Relaxed structures from a DFT study of these cases:
- a 2-atom In cluster on Pt(111)
- a single In adatom on Pt(111)
- a 3-atom In cluster on Pt(111)
- a 4-atom In cluster on Pt(111)
- a 5-atom In cluster on Pt(111)
- a 6-atom In cluster on Pt(111)

They can include metastable forms and reference structures, such as a clean host or a free molecule. Learned potentials proposed many of the starting structures, and made any amorphous part.

A slab (In3Pt64), relaxed in RPBE with the first 32 atoms held:
67
Lattice="11.2939 0 0 5.6469 9.7808 0 0 0 25.7336" pbc="T T F"
Pt 1.412 0.815 2.034
Pt 4.235 0.815 2.034
Pt 7.059 0.815 2.034
Pt 9.883 0.815 2.034
Pt 2.824 3.26 2.034
Pt 5.647 3.26 2.034
Pt 8.471 3.26 2.034
Pt 11.294 3.26 2.034
Pt 4.235 5.705 2.034
Pt 7.059 5.705 2.034
Pt 9.883 5.705 2.034
Pt 12.706 5.705 2.034
Pt 5.647 8.15 2.034
Pt 8.471 8.15 2.034
Pt 11.294 8.15 2.034
Pt 14.117 8.15 2.034
Pt 2.824 1.631 4.339
Pt 5.647 1.631 4.339
Pt 8.471 1.631 4.339
Pt 11.294 1.631 4.339
Pt 4.235 4.076 4.339
Pt 7.059 4.076 4.339
Pt 9.883 4.076 4.339
Pt 12.706 4.076 4.339
Pt 5.647 6.521 4.339
Pt 8.471 6.521 4.339
Pt 11.294 6.521 4.339
Pt 14.117 6.521 4.339
Pt 7.059 8.966 4.339
Pt 9.883 8.966 4.339
Pt 12.706 8.966 4.339
Pt 15.529 8.966 4.339
Pt 1.411 2.444 6.606
Pt 4.238 2.44 6.608
Pt 7.059 2.439 6.608
Pt 9.879 2.44 6.608
Pt 5.645 4.898 6.619
Pt 8.472 4.898 6.619
Pt 11.293 4.899 6.615
Pt 14.119 4.899 6.615
Pt 7.059 7.336 6.631
Pt 9.886 7.337 6.641
Pt 15.526 7.337 6.641
Pt 5.643 9.771 6.619
Pt 8.475 9.771 6.619
Pt 11.298 9.767 6.645
Pt 14.114 9.767 6.645
Pt 12.706 7.342 6.658
Pt 1.413 0.818 8.931
Pt 4.217 0.834 8.938
Pt 9.903 0.834 8.938
Pt 2.823 3.253 8.928
Pt 5.65 3.254 8.927
Pt 8.468 3.253 8.927
Pt 11.297 3.253 8.928
Pt 7.059 5.69 8.946
Pt 12.705 5.668 8.937
Pt 7.059 0.843 8.979
Pt 4.233 5.669 8.984
Pt 9.884 5.669 8.983
Pt 11.295 8.147 9.05
Pt 14.117 8.147 9.05
Pt 5.664 8.162 8.984
Pt 8.454 8.162 8.984
In 4.425 7.206 11.296
In 9.693 7.207 11.296
In 12.707 9.178 11.326

A slab (In3Pt64), relaxed in PBEsol with the first 32 atoms held:
67
Lattice="11.0829 0 0 5.5415 9.5981 0 0 0 25.2529" pbc="T T F"
Pt 1.386 0.799 1.996
Pt 4.156 0.799 1.996
Pt 6.927 0.799 1.996
Pt 9.698 0.799 1.996
Pt 2.771 3.199 1.996
Pt 5.542 3.199 1.996
Pt 8.312 3.199 1.996
Pt 11.083 3.199 1.996
Pt 4.156 5.599 1.996
Pt 6.927 5.599 1.996
Pt 9.698 5.599 1.996
Pt 12.469 5.599 1.996
Pt 5.542 7.998 1.996
Pt 8.312 7.998 1.996
Pt 11.083 7.998 1.996
Pt 13.853 7.998 1.996
Pt 2.771 1.6 4.258
Pt 5.542 1.6 4.258
Pt 8.312 1.6 4.258
Pt 11.083 1.6 4.258
Pt 4.156 4 4.258
Pt 6.927 4 4.258
Pt 9.698 4 4.258
Pt 12.469 4 4.258
Pt 5.542 6.399 4.258
Pt 8.312 6.399 4.258
Pt 11.083 6.399 4.258
Pt 13.853 6.399 4.258
Pt 6.927 8.799 4.258
Pt 9.698 8.799 4.258
Pt 12.469 8.799 4.258
Pt 15.239 8.799 4.258
Pt 1.385 2.4 6.488
Pt 4.158 2.398 6.491
Pt 6.926 2.398 6.493
Pt 9.695 2.398 6.491
Pt 2.773 4.803 6.497
Pt 5.542 4.803 6.501
Pt 8.311 4.803 6.501
Pt 11.08 4.803 6.497
Pt 4.16 7.196 6.512
Pt 6.927 7.199 6.51
Pt 9.694 7.197 6.512
Pt 12.468 7.197 6.52
Pt 5.539 9.593 6.5
Pt 8.315 9.593 6.5
Pt 11.086 9.594 6.518
Pt 13.851 9.594 6.518
Pt 1.386 0.811 8.769
Pt 4.14 0.821 8.775
Pt 6.927 0.835 8.821
Pt 9.715 0.821 8.775
Pt 2.768 3.19 8.766
Pt 5.544 3.194 8.769
Pt 8.309 3.194 8.768
Pt 11.085 3.19 8.766
Pt 4.155 5.557 8.811
Pt 6.926 5.587 8.785
Pt 9.697 5.557 8.811
Pt 12.467 5.561 8.771
Pt 5.564 8.017 8.81
Pt 8.289 8.017 8.81
Pt 11.083 7.998 8.822
Pt 13.853 7.998 8.822
In 4.272 7.123 11.02
In 9.581 7.122 11.02
In 12.468 8.905 11.052

A slab (In3Pt64), relaxed in RPBE with the first 32 atoms held:
67
Lattice="11.2939 0 0 5.6469 9.7808 0 0 0 25.7336" pbc="T T F"
Pt 1.412 0.815 2.034
Pt 4.235 0.815 2.034
Pt 7.059 0.815 2.034
Pt 9.883 0.815 2.034
Pt 2.824 3.26 2.034
Pt 5.647 3.26 2.034
Pt 8.471 3.26 2.034
Pt 11.294 3.26 2.034
Pt 4.235 5.705 2.034
Pt 7.059 5.705 2.034
Pt 9.883 5.705 2.034
Pt 12.706 5.705 2.034
Pt 5.647 8.15 2.034
Pt 8.471 8.15 2.034
Pt 11.294 8.15 2.034
Pt 14.117 8.15 2.034
Pt 2.824 1.631 4.339
Pt 5.647 1.631 4.339
Pt 8.471 1.631 4.339
Pt 11.294 1.631 4.339
Pt 4.235 4.076 4.339
Pt 7.059 4.076 4.339
Pt 9.883 4.076 4.339
Pt 12.706 4.076 4.339
Pt 5.647 6.521 4.339
Pt 8.471 6.521 4.339
Pt 11.294 6.521 4.339
Pt 14.117 6.521 4.339
Pt 7.059 8.966 4.339
Pt 9.883 8.966 4.339
Pt 12.706 8.966 4.339
Pt 15.529 8.966 4.339
Pt 1.418 2.436 6.615
Pt 4.237 2.435 6.615
Pt 7.06 2.439 6.617
Pt 9.889 2.439 6.617
Pt 2.827 4.889 6.607
Pt 5.654 4.892 6.611
Pt 8.474 4.894 6.615
Pt 11.294 4.892 6.612
Pt 4.246 7.339 6.615
Pt 7.071 7.345 6.645
Pt 9.878 7.345 6.645
Pt 12.702 7.339 6.615
Pt 5.66 9.775 6.641
Pt 11.29 9.776 6.642
Pt 14.122 9.779 6.621
Pt 8.475 9.773 6.666
Pt 2.833 3.264 8.934
Pt 5.655 3.264 8.932
Pt 8.48 3.257 8.934
Pt 11.304 3.264 8.932
Pt 4.239 5.693 8.929
Pt 7.07 5.682 8.942
Pt 9.888 5.682 8.942
Pt 12.718 5.694 8.929
Pt 14.126 8.136 8.927
Pt 7.086 0.823 8.951
Pt 9.875 0.822 8.952
Pt 1.41 0.857 8.996
Pt 4.257 0.857 8.997
Pt 5.619 8.115 8.99
Pt 11.339 8.116 8.992
Pt 8.478 8.13 9.064
In 10.188 9.044 11.226
In 6.756 9.053 11.226
In 8.474 9.478 13.814

A slab (In3Pt64), relaxed in PBEsol with the first 32 atoms held:
67
Lattice="11.0829 0 0 5.5415 9.5981 0 0 0 25.2529" pbc="T T F"
Pt 1.386 0.799 1.996
Pt 4.156 0.799 1.996
Pt 6.927 0.799 1.996
Pt 9.698 0.799 1.996
Pt 2.771 3.199 1.996
Pt 5.542 3.199 1.996
Pt 8.312 3.199 1.996
Pt 11.083 3.199 1.996
Pt 4.156 5.599 1.996
Pt 6.927 5.599 1.996
Pt 9.698 5.599 1.996
Pt 12.469 5.599 1.996
Pt 5.542 7.998 1.996
Pt 8.312 7.998 1.996
Pt 11.083 7.998 1.996
Pt 13.853 7.998 1.996
Pt 2.771 1.6 4.258
Pt 5.542 1.6 4.258
Pt 8.312 1.6 4.258
Pt 11.083 1.6 4.258
Pt 4.156 4 4.258
Pt 6.927 4 4.258
Pt 9.698 4 4.258
Pt 12.469 4 4.258
Pt 5.542 6.399 4.258
Pt 8.312 6.399 4.258
Pt 11.083 6.399 4.258
Pt 13.853 6.399 4.258
Pt 6.927 8.799 4.258
Pt 9.698 8.799 4.258
Pt 12.469 8.799 4.258
Pt 15.239 8.799 4.258
Pt 1.383 2.392 6.493
Pt 4.151 2.391 6.493
Pt 6.921 2.391 6.497
Pt 9.696 2.391 6.497
Pt 2.767 4.795 6.488
Pt 5.541 4.797 6.492
Pt 8.309 4.797 6.496
Pt 11.076 4.797 6.492
Pt 4.156 7.197 6.491
Pt 6.928 7.201 6.519
Pt 9.688 7.201 6.519
Pt 12.461 7.197 6.492
Pt 5.543 9.591 6.518
Pt 8.308 9.588 6.538
Pt 11.074 9.591 6.518
Pt 13.85 9.593 6.501
Pt 1.369 0.837 8.811
Pt 4.158 0.837 8.811
Pt 6.934 0.799 8.784
Pt 9.675 0.799 8.785
Pt 2.762 3.2 8.766
Pt 5.534 3.198 8.765
Pt 8.304 3.188 8.767
Pt 11.073 3.197 8.765
Pt 4.143 5.581 8.762
Pt 6.92 5.569 8.774
Pt 9.687 5.569 8.774
Pt 12.464 5.581 8.762
Pt 5.496 7.957 8.805
Pt 11.113 7.957 8.806
Pt 13.846 7.979 8.762
Pt 8.304 7.966 8.872
In 6.632 8.873 10.986
In 9.967 8.866 10.985
In 8.302 9.433 13.425

A slab (In4Pt64), relaxed in r2SCAN+rVV10 with the first 32 atoms held:
68
Lattice="11.1036 0 0 5.5518 9.616 0 0 0 25.3" pbc="T T F"
Pt 1.388 0.801 2
Pt 4.164 0.801 2
Pt 6.94 0.801 2
Pt 9.716 0.801 2
Pt 2.776 3.205 2
Pt 5.552 3.205 2
Pt 8.328 3.205 2
Pt 11.104 3.205 2
Pt 4.164 5.609 2
Pt 6.94 5.609 2
Pt 9.716 5.609 2
Pt 12.492 5.609 2
Pt 5.552 8.013 2
Pt 8.328 8.013 2
Pt 11.104 8.013 2
Pt 13.879 8.013 2
Pt 2.776 1.603 4.266
Pt 5.552 1.603 4.266
Pt 8.328 1.603 4.266
Pt 11.104 1.603 4.266
Pt 4.164 4.007 4.266
Pt 6.94 4.007 4.266
Pt 9.716 4.007 4.266
Pt 12.492 4.007 4.266
Pt 5.552 6.411 4.266
Pt 8.328 6.411 4.266
Pt 11.104 6.411 4.266
Pt 13.879 6.411 4.266
Pt 6.94 8.815 4.266
Pt 9.716 8.815 4.266
Pt 12.492 8.815 4.266
Pt 15.267 8.815 4.266
Pt 1.392 2.399 6.507
Pt 4.168 2.395 6.514
Pt 6.941 2.399 6.513
Pt 9.72 2.399 6.504
Pt 2.781 4.813 6.513
Pt 5.552 4.809 6.513
Pt 8.334 4.812 6.509
Pt 11.108 4.812 6.512
Pt 4.162 7.211 6.531
Pt 6.942 7.213 6.536
Pt 9.723 7.214 6.538
Pt 12.489 7.22 6.536
Pt 5.558 9.606 6.533
Pt 8.333 9.61 6.538
Pt 11.101 9.611 6.543
Pt 13.881 9.608 6.521
Pt 1.392 0.836 8.845
Pt 4.157 0.838 8.849
Pt 6.984 0.825 8.835
Pt 9.719 0.823 8.803
Pt 2.776 3.207 8.798
Pt 5.56 3.206 8.806
Pt 8.341 3.201 8.795
Pt 11.118 3.199 8.796
Pt 4.171 5.567 8.848
Pt 6.944 5.567 8.8
Pt 9.724 5.561 8.835
Pt 12.504 5.59 8.807
Pt 13.872 8.021 8.849
Pt 5.557 8.009 8.872
Pt 8.323 7.998 8.859
Pt 11.125 7.997 8.891
In 5.635 0.238 11.06
In 9.692 6.977 11.085
In 15.16 7.121 11.057
In 6.958 8.955 11.079

A slab (In4Pt64), relaxed in r2SCAN+rVV10 with the first 32 atoms held:
68
Lattice="11.1036 0 0 5.5518 9.616 0 0 0 25.3" pbc="T T F"
Pt 1.388 0.801 2
Pt 4.164 0.801 2
Pt 6.94 0.801 2
Pt 9.716 0.801 2
Pt 2.776 3.205 2
Pt 5.552 3.205 2
Pt 8.328 3.205 2
Pt 11.104 3.205 2
Pt 4.164 5.609 2
Pt 6.94 5.609 2
Pt 9.716 5.609 2
Pt 12.492 5.609 2
Pt 5.552 8.013 2
Pt 8.328 8.013 2
Pt 11.104 8.013 2
Pt 13.879 8.013 2
Pt 2.776 1.603 4.266
Pt 5.552 1.603 4.266
Pt 8.328 1.603 4.266
Pt 11.104 1.603 4.266
Pt 4.164 4.007 4.266
Pt 6.94 4.007 4.266
Pt 9.716 4.007 4.266
Pt 12.492 4.007 4.266
Pt 5.552 6.411 4.266
Pt 8.328 6.411 4.266
Pt 11.104 6.411 4.266
Pt 13.879 6.411 4.266
Pt 6.94 8.815 4.266
Pt 9.716 8.815 4.266
Pt 12.492 8.815 4.266
Pt 15.267 8.815 4.266
Pt 0.007 0.007 6.53
Pt 2.786 0.001 6.523
Pt 8.333 -0.001 6.526
Pt 1.392 2.4 6.526
Pt 4.17 2.396 6.525
Pt 6.943 2.4 6.524
Pt 9.721 2.398 6.531
Pt 2.776 4.802 6.501
Pt 5.553 4.804 6.502
Pt 8.332 4.809 6.499
Pt 11.105 4.809 6.506
Pt 6.943 7.216 6.498
Pt 9.722 7.221 6.516
Pt 12.496 7.219 6.508
Pt 15.265 7.217 6.505
Pt 5.556 0.002 6.553
Pt 1.418 0.798 8.841
Pt 6.961 0.824 8.849
Pt 2.795 3.232 8.803
Pt 8.346 3.248 8.794
Pt 11.123 3.245 8.839
Pt 5.565 3.255 8.829
Pt 4.18 5.617 8.787
Pt 6.954 5.62 8.785
Pt 9.73 5.603 8.798
Pt 12.511 5.61 8.789
Pt 5.569 7.99 8.79
Pt 8.306 8 8.83
Pt 11.129 7.977 8.839
Pt 13.893 7.984 8.835
Pt 4.16 0.81 8.882
Pt 9.744 0.81 8.863
In 11.238 1.698 11.052
In 5.592 1.836 11.077
In 9.66 8.583 11.054
In 13.886 9.483 11.063

A slab (In4Pt64), relaxed in r2SCAN+rVV10 with the first 32 atoms held:
68
Lattice="11.1036 0 0 5.5518 9.616 0 0 0 25.3" pbc="T T F"
Pt 1.388 0.801 2
Pt 4.164 0.801 2
Pt 6.94 0.801 2
Pt 9.716 0.801 2
Pt 2.776 3.205 2
Pt 5.552 3.205 2
Pt 8.328 3.205 2
Pt 11.104 3.205 2
Pt 4.164 5.609 2
Pt 6.94 5.609 2
Pt 9.716 5.609 2
Pt 12.492 5.609 2
Pt 5.552 8.013 2
Pt 8.328 8.013 2
Pt 11.104 8.013 2
Pt 13.879 8.013 2
Pt 2.776 1.603 4.266
Pt 5.552 1.603 4.266
Pt 8.328 1.603 4.266
Pt 11.104 1.603 4.266
Pt 4.164 4.007 4.266
Pt 6.94 4.007 4.266
Pt 9.716 4.007 4.266
Pt 12.492 4.007 4.266
Pt 5.552 6.411 4.266
Pt 8.328 6.411 4.266
Pt 11.104 6.411 4.266
Pt 13.879 6.411 4.266
Pt 6.94 8.815 4.266
Pt 9.716 8.815 4.266
Pt 12.492 8.815 4.266
Pt 15.267 8.815 4.266
Pt 2.778 0.01 6.511
Pt 5.553 0.001 6.503
Pt 8.332 0.001 6.503
Pt 11.107 0.009 6.511
Pt 4.152 2.414 6.528
Pt 6.942 2.408 6.503
Pt 9.733 2.414 6.527
Pt 5.548 4.807 6.511
Pt 8.337 4.807 6.511
Pt 6.942 7.214 6.506
Pt 9.724 7.21 6.511
Pt 12.494 7.198 6.528
Pt 15.264 7.21 6.511
Pt 12.494 2.419 6.558
Pt 11.117 4.804 6.557
Pt 13.872 4.804 6.558
Pt 1.392 0.739 8.819
Pt 4.186 0.795 8.801
Pt 6.945 0.805 8.796
Pt 9.702 0.796 8.801
Pt 5.574 3.198 8.801
Pt 8.316 3.198 8.801
Pt 4.226 5.646 8.82
Pt 6.944 5.61 8.791
Pt 9.663 5.645 8.819
Pt 5.554 8.018 8.791
Pt 8.335 8.018 8.79
Pt 11.109 8.037 8.801
Pt 13.883 8.037 8.801
Pt 2.81 3.193 8.908
Pt 11.08 3.193 8.908
Pt 12.497 5.646 8.908
In 1.395 2.056 11.054
In 3.085 4.988 11.054
In 10.805 4.99 11.054
In 12.496 4.01 13.381

A slab (In4Pt64), relaxed in r2SCAN+rVV10 with the first 32 atoms held:
68
Lattice="11.1036 0 0 5.5518 9.616 0 0 0 25.3" pbc="T T F"
Pt 1.388 0.801 2
Pt 4.164 0.801 2
Pt 6.94 0.801 2
Pt 9.716 0.801 2
Pt 2.776 3.205 2
Pt 5.552 3.205 2
Pt 8.328 3.205 2
Pt 11.104 3.205 2
Pt 4.164 5.609 2
Pt 6.94 5.609 2
Pt 9.716 5.609 2
Pt 12.492 5.609 2
Pt 5.552 8.013 2
Pt 8.328 8.013 2
Pt 11.104 8.013 2
Pt 13.879 8.013 2
Pt 2.776 1.603 4.266
Pt 5.552 1.603 4.266
Pt 8.328 1.603 4.266
Pt 11.104 1.603 4.266
Pt 4.164 4.007 4.266
Pt 6.94 4.007 4.266
Pt 9.716 4.007 4.266
Pt 12.492 4.007 4.266
Pt 5.552 6.411 4.266
Pt 8.328 6.411 4.266
Pt 11.104 6.411 4.266
Pt 13.879 6.411 4.266
Pt 6.94 8.815 4.266
Pt 9.716 8.815 4.266
Pt 12.492 8.815 4.266
Pt 15.267 8.815 4.266
Pt 11.101 0.003 6.512
Pt 4.156 2.406 6.5
Pt 6.942 2.406 6.5
Pt 9.72 2.412 6.536
Pt 12.481 2.412 6.535
Pt 5.549 4.811 6.507
Pt 8.337 4.809 6.536
Pt 13.864 4.808 6.535
Pt 6.941 7.209 6.512
Pt 9.716 7.2 6.535
Pt 12.484 7.199 6.535
Pt 15.261 7.209 6.512
Pt 8.322 9.613 6.507
Pt 11.101 9.609 6.5
Pt 13.88 9.613 6.507
Pt 11.1 4.806 6.584
Pt 1.384 0.778 8.807
Pt 4.163 0.801 8.784
Pt 6.932 0.801 8.785
Pt 9.711 0.778 8.806
Pt 2.821 3.174 8.826
Pt 5.548 3.2 8.785
Pt 8.274 3.175 8.826
Pt 4.176 5.617 8.806
Pt 6.917 5.618 8.806
Pt 5.546 8.011 8.797
Pt 8.305 8.022 8.807
Pt 13.891 8.021 8.807
Pt 11.099 8.069 8.826
Pt 11.099 3.167 8.907
Pt 9.679 5.626 8.907
Pt 12.517 5.625 8.906
In 9.416 3.835 11.06
In 12.78 3.833 11.059
In 11.096 6.748 11.059
In 11.1 4.806 13.404

A slab (In4Pt64), relaxed in RPBE with the first 32 atoms held:
68
Lattice="11.2939 0 0 5.6469 9.7808 0 0 0 25.7336" pbc="T T F"
Pt 1.412 0.815 2.034
Pt 4.235 0.815 2.034
Pt 7.059 0.815 2.034
Pt 9.883 0.815 2.034
Pt 2.824 3.26 2.034
Pt 5.647 3.26 2.034
Pt 8.471 3.26 2.034
Pt 11.294 3.26 2.034
Pt 4.235 5.705 2.034
Pt 7.059 5.705 2.034
Pt 9.883 5.705 2.034
Pt 12.706 5.705 2.034
Pt 5.647 8.15 2.034
Pt 8.471 8.15 2.034
Pt 11.294 8.15 2.034
Pt 14.117 8.15 2.034
Pt 2.824 1.631 4.339
Pt 5.647 1.631 4.339
Pt 8.471 1.631 4.339
Pt 11.294 1.631 4.339
Pt 4.235 4.076 4.339
Pt 7.059 4.076 4.339
Pt 9.883 4.076 4.339
Pt 12.706 4.076 4.339
Pt 5.647 6.521 4.339
Pt 8.471 6.521 4.339
Pt 11.294 6.521 4.339
Pt 14.117 6.521 4.339
Pt 7.059 8.966 4.339
Pt 9.883 8.966 4.339
Pt 12.706 8.966 4.339
Pt 15.529 8.966 4.339
Pt 1.414 2.436 6.607
Pt 4.235 2.432 6.618
Pt 7.054 2.436 6.616
Pt 9.883 2.437 6.607
Pt 5.646 4.894 6.617
Pt 8.47 4.898 6.612
Pt 11.293 4.898 6.615
Pt 14.119 4.899 6.617
Pt 12.696 7.344 6.645
Pt 15.529 7.337 6.641
Pt 5.65 9.764 6.641
Pt 8.471 9.766 6.647
Pt 11.286 9.771 6.648
Pt 14.115 9.769 6.624
Pt 7.059 7.341 6.653
Pt 9.882 7.342 6.651
Pt 9.872 0.827 8.939
Pt 11.299 3.25 8.922
Pt 2.817 3.257 8.927
Pt 5.646 3.26 8.941
Pt 8.473 3.251 8.923
Pt 7.055 5.667 8.942
Pt 12.708 5.689 8.945
Pt 1.408 0.837 8.977
Pt 4.224 0.842 8.991
Pt 7.087 0.826 8.979
Pt 4.237 5.669 8.986
Pt 9.883 5.663 8.97
Pt 5.646 8.141 9.05
Pt 8.459 8.13 9.042
Pt 14.108 8.152 8.992
Pt 11.305 8.143 9.052
In 5.718 0.339 11.307
In 9.91 7.018 11.331
In 15.351 7.19 11.302
In 7.069 9.188 11.324

A slab (In4Pt64), relaxed in PBEsol with the first 32 atoms held:
68
Lattice="11.0829 0 0 5.5415 9.5981 0 0 0 25.2529" pbc="T T F"
Pt 1.386 0.799 1.996
Pt 4.156 0.799 1.996
Pt 6.927 0.799 1.996
Pt 9.698 0.799 1.996
Pt 2.771 3.199 1.996
Pt 5.542 3.199 1.996
Pt 8.312 3.199 1.996
Pt 11.083 3.199 1.996
Pt 4.156 5.599 1.996
Pt 6.927 5.599 1.996
Pt 9.698 5.599 1.996
Pt 12.469 5.599 1.996
Pt 5.542 7.998 1.996
Pt 8.312 7.998 1.996
Pt 11.083 7.998 1.996
Pt 13.853 7.998 1.996
Pt 2.771 1.6 4.258
Pt 5.542 1.6 4.258
Pt 8.312 1.6 4.258
Pt 11.083 1.6 4.258
Pt 4.156 4 4.258
Pt 6.927 4 4.258
Pt 9.698 4 4.258
Pt 12.469 4 4.258
Pt 5.542 6.399 4.258
Pt 8.312 6.399 4.258
Pt 11.083 6.399 4.258
Pt 13.853 6.399 4.258
Pt 6.927 8.799 4.258
Pt 9.698 8.799 4.258
Pt 12.469 8.799 4.258
Pt 15.239 8.799 4.258
Pt 1.384 2.397 6.495
Pt 4.156 2.396 6.5
Pt 6.923 2.394 6.5
Pt 9.695 2.396 6.492
Pt 5.538 4.798 6.502
Pt 8.314 4.8 6.498
Pt 11.082 4.801 6.5
Pt 13.853 4.802 6.5
Pt 6.923 7.194 6.512
Pt 9.702 7.197 6.515
Pt 12.465 7.202 6.518
Pt 15.23 7.196 6.513
Pt 5.54 9.594 6.513
Pt 8.31 9.596 6.516
Pt 11.077 9.594 6.525
Pt 13.849 9.592 6.509
Pt 1.374 0.834 8.823
Pt 4.133 0.836 8.813
Pt 6.956 0.821 8.813
Pt 9.688 0.821 8.779
Pt 2.758 3.201 8.774
Pt 5.539 3.198 8.783
Pt 8.313 3.194 8.773
Pt 11.083 3.192 8.773
Pt 9.696 5.55 8.814
Pt 4.153 5.558 8.821
Pt 6.922 5.559 8.776
Pt 12.47 5.577 8.783
Pt 5.541 8 8.818
Pt 8.299 7.986 8.8
Pt 11.095 7.976 8.845
Pt 13.836 8.005 8.823
In 5.584 0.22 11.031
In 15.167 7.135 11.025
In 9.636 6.996 11.054
In 6.951 8.899 11.05

A slab (In4Pt64), relaxed in RPBE with the first 32 atoms held:
68
Lattice="11.2939 0 0 5.6469 9.7808 0 0 0 25.7336" pbc="T T F"
Pt 1.412 0.815 2.034
Pt 4.235 0.815 2.034
Pt 7.059 0.815 2.034
Pt 9.883 0.815 2.034
Pt 2.824 3.26 2.034
Pt 5.647 3.26 2.034
Pt 8.471 3.26 2.034
Pt 11.294 3.26 2.034
Pt 4.235 5.705 2.034
Pt 7.059 5.705 2.034
Pt 9.883 5.705 2.034
Pt 12.706 5.705 2.034
Pt 5.647 8.15 2.034
Pt 8.471 8.15 2.034
Pt 11.294 8.15 2.034
Pt 14.117 8.15 2.034
Pt 2.824 1.631 4.339
Pt 5.647 1.631 4.339
Pt 8.471 1.631 4.339
Pt 11.294 1.631 4.339
Pt 4.235 4.076 4.339
Pt 7.059 4.076 4.339
Pt 9.883 4.076 4.339
Pt 12.706 4.076 4.339
Pt 5.647 6.521 4.339
Pt 8.471 6.521 4.339
Pt 11.294 6.521 4.339
Pt 14.117 6.521 4.339
Pt 7.059 8.966 4.339
Pt 9.883 8.966 4.339
Pt 12.706 8.966 4.339
Pt 15.529 8.966 4.339
Pt 2.821 0.01 6.62
Pt 5.644 -0.001 6.608
Pt 8.474 -0.001 6.608
Pt 11.297 0.01 6.62
Pt 7.059 2.45 6.608
Pt 4.22 2.455 6.634
Pt 9.898 2.455 6.634
Pt 5.638 4.889 6.62
Pt 8.48 4.89 6.62
Pt 7.059 7.337 6.611
Pt 9.889 7.329 6.62
Pt 12.706 7.319 6.634
Pt 15.523 7.329 6.62
Pt 12.706 2.46 6.666
Pt 11.306 4.885 6.666
Pt 14.106 4.885 6.666
Pt 4.254 0.807 8.941
Pt 7.059 0.816 8.933
Pt 9.865 0.807 8.941
Pt 5.665 3.25 8.941
Pt 8.454 3.25 8.941
Pt 7.059 5.705 8.93
Pt 5.646 8.153 8.93
Pt 8.473 8.153 8.93
Pt 11.296 8.172 8.941
Pt 14.117 8.172 8.941
Pt 1.412 0.757 8.977
Pt 4.287 5.736 8.977
Pt 9.832 5.736 8.977
Pt 2.854 3.245 9.056
Pt 11.265 3.245 9.056
Pt 12.706 5.741 9.056
In 1.412 2.087 11.278
In 3.136 5.072 11.278
In 10.983 5.072 11.278
In 12.706 4.077 13.761

A slab (In4Pt64), relaxed in PBEsol with the first 32 atoms held:
68
Lattice="11.0829 0 0 5.5415 9.5981 0 0 0 25.2529" pbc="T T F"
Pt 1.386 0.799 1.996
Pt 4.156 0.799 1.996
Pt 6.927 0.799 1.996
Pt 9.698 0.799 1.996
Pt 2.771 3.199 1.996
Pt 5.542 3.199 1.996
Pt 8.312 3.199 1.996
Pt 11.083 3.199 1.996
Pt 4.156 5.599 1.996
Pt 6.927 5.599 1.996
Pt 9.698 5.599 1.996
Pt 12.469 5.599 1.996
Pt 5.542 7.998 1.996
Pt 8.312 7.998 1.996
Pt 11.083 7.998 1.996
Pt 13.853 7.998 1.996
Pt 2.771 1.6 4.258
Pt 5.542 1.6 4.258
Pt 8.312 1.6 4.258
Pt 11.083 1.6 4.258
Pt 4.156 4 4.258
Pt 6.927 4 4.258
Pt 9.698 4 4.258
Pt 12.469 4 4.258
Pt 5.542 6.399 4.258
Pt 8.312 6.399 4.258
Pt 11.083 6.399 4.258
Pt 13.853 6.399 4.258
Pt 6.927 8.799 4.258
Pt 9.698 8.799 4.258
Pt 12.469 8.799 4.258
Pt 15.239 8.799 4.258
Pt 2.771 0.008 6.497
Pt 5.541 0 6.489
Pt 8.314 0 6.489
Pt 11.083 0.008 6.497
Pt 4.146 2.406 6.511
Pt 6.927 2.402 6.489
Pt 9.709 2.406 6.511
Pt 12.469 2.411 6.536
Pt 5.536 4.797 6.497
Pt 8.319 4.797 6.497
Pt 11.093 4.795 6.536
Pt 13.845 4.795 6.536
Pt 6.927 7.199 6.492
Pt 9.704 7.196 6.497
Pt 12.469 7.187 6.511
Pt 15.234 7.196 6.497
Pt 1.386 0.738 8.793
Pt 4.174 0.791 8.774
Pt 6.928 0.801 8.767
Pt 9.682 0.791 8.774
Pt 5.559 3.191 8.774
Pt 8.296 3.191 8.774
Pt 4.212 5.632 8.793
Pt 6.928 5.599 8.764
Pt 9.644 5.632 8.793
Pt 5.541 8.001 8.764
Pt 8.315 8.001 8.764
Pt 11.084 8.019 8.774
Pt 13.855 8.019 8.774
Pt 2.801 3.184 8.865
Pt 11.055 3.184 8.865
Pt 12.469 5.634 8.865
In 1.387 2.067 11.027
In 3.061 4.968 11.027
In 10.795 4.968 11.027
In 12.47 4.001 13.353
